First-principles data

## V6CoIr5 (C2/m, #12)
r2SCAN results
magnitude of the Co spin magnetic moment with spin-orbit coupling: 1.27 μB
total spin magnetic moment with spin-orbit coupling: 2.00 μB per formula unit

## MgPaI6 (C2/m, #12)
r2SCAN+rVV10 results
magnitude of the Pa spin magnetic moment with spin-orbit coupling: 0.95 μB
total spin magnetic moment with spin-orbit coupling: 0.94 μB per formula unit

## NpICl3 (P2_1/m, #11)
r2SCAN+rVV10 results
magnitude of the Np spin magnetic moment with spin-orbit coupling: 2.75 μB

## Rb3EuSb2O6 (P-3m1, #164)
r2SCAN results
magnitude of the Eu spin magnetic moment with spin-orbit coupling: 5.96 μB
total spin magnetic moment with spin-orbit coupling: 5.98 μB per formula unit

## TlMnMoF6 (P-31c, #163)
r2SCAN+U results
magnitude of the Mn spin magnetic moment with spin-orbit coupling: 4.28 μB
magnitude of the Mo spin magnetic moment with spin-orbit coupling: 1.77 μB
total spin magnetic moment with spin-orbit coupling: 8.00 μB per formula unit

## ReBrCl6 (C2/c, #15)
r2SCAN+rVV10 results
magnitude of the Re spin magnetic moment with spin-orbit coupling: 1.02 μB

## YbAG (Yb3Al5O12)
r2SCAN results
magnitude of the Yb spin magnetic moment with spin-orbit coupling: 0.85 μB

## MgIrO4 (Pnc2, #30)
r2SCAN results
magnitude of the Ir spin magnetic moment with spin-orbit coupling: 0.68 μB

## Zr6WTe2 (P-62m)
r2SCAN results
magnitude of the W spin magnetic moment with spin-orbit coupling: 0.19 μB
total spin magnetic moment with spin-orbit coupling: 1.05 μB per formula unit

## Na2AgPuI6 (R3)
r2SCAN+U results
magnitude of the Pu spin magnetic moment with spin-orbit coupling: 4.76 μB
total spin magnetic moment with spin-orbit coupling: 4.86 μB per formula unit

## TiTaRh2 (P4/mmm, #123)
r2SCAN results
magnitude of the Ti spin magnetic moment with spin-orbit coupling: 0.34 μB

## CaCu3Ga2Sb2O12 (Pn-3, #201)
r2SCAN results
magnitude of the Cu spin magnetic moment with spin-orbit coupling: 0.67 μB
total spin magnetic moment with spin-orbit coupling: 2.99 μB per formula unit